Simulation summary

With r²SCAN+rVV10, we obtain for an O atom (bonded to W, and to Al of the surface) of intact adsorbed WOCl4 on pristine α-Al2O3(0001) (coverage 0.73 × 10¹⁴ cm⁻²) (remark: partly dissociated, with a bond stretched by over 18%; at best metastable, as a reacted form is lower; a bond of the surface opens) a r(O-W) of 1.74 Å, a length of the O-Al bond to the substrate of 1.91 Å and a vertical distance above the highest heavy atom of the adsorbate-free surface of 2.1 Å.

With r²SCAN+rVV10, we obtain for a surface O atom (bonded to W of the adsorbate; accepting an H bond from O; 1.2 Å below the adsorbate-free surface's top heavy atom) beside the adsorbed product of the step O-H* + O-W(NtBu)2(NMe2)* → (O)2W(NtBu)2* + HNMe2 (earlier: W(NtBu)2(NMe2)2 binds at O-H and loses NMe2 as HNMe2) on am-InGaZnO4 with a surface OH concentration of 6.9 per nm² (coverage 0.86 × 10¹⁴ cm⁻²) (remark: one small patch, and a learned potential made the glass; the surface is metastable, as it has a lower form; the product may have lower forms) a bond length between surface O and adsorbate W of 1.76 Å and a d(H···A) of the H-bond accepted from O of 1.96 Å.